Computed values

* Ca3Ge2Mg6Si3 (#176): r2SCAN volume 22 Å³ per atom
* Al2As2Ge2Sr (#166), temperature: 300: r2SCAN+rVV10 lattice thermal conductivity along c at 300 K by the Boltzmann equation in r2SCAN 10.55 W/(m K)
* As2SnTe4 (#166): r2SCAN+rVV10 shear modulus 25 GPa, Young's modulus 60 GPa
* ordered Sr4Sb2Se0.5S0.5 (#82), carriers: both: HSE06 least vertical distance from the electrons' band to the next, near its edge, in HSE06 0.32 eV, least vertical distance from the electrons' band to the next, near its edge, in HSE06, up to 5 eV 0.32 eV, hole mass in HSE06, in the lightest direction 0.36 mₑ, hole mass in HSE06, in the heaviest direction 0.75 mₑ, density-of-states mass of the holes in HSE06 0.39 mₑ, assured density-of-states mass of the holes in HSE06 0.39 mₑ
* As2Ca3O6(10-11) surface (#148): r2SCAN surface energy 0.4 J/m²
* CaGeN2 (#29): HSE06 calculated least direct gap 3.85 eV
* CoGa2Mg (#139): r2SCAN+rVV10 redness a* less yellowness b* 7.0
* Cu3SeTaTe3 (#160), temperature: 600, bands: hse06, carriers: electrons, doping: 19: r2SCAN's bands fitted to HSE06's (with spin-orbit coupling) band gap of the bands used, in HSE06 with spin-orbit coupling 1.66 eV